Simulation summary

formula  space group  method  result  experiment
GeSi3  P2/m  PET-OMat-S (machine-learned potential)  mean lattice thermal conductivity at 300 K 55.08 W/(m K); mean lattice thermal conductivity at 300 K with a single isotope of each element 61.61 W/(m K)  Si0.75Ge0.25 (alloy, amorphous): thermal conductivity 0.76 W/(m K) (298 K, sputtered film, out-of-plane)
Mo3IrRuAl3  P3m1, no. 156  BLYP  density of states within about 0.2 eV of the Fermi level 0.456 states/eV per atom  -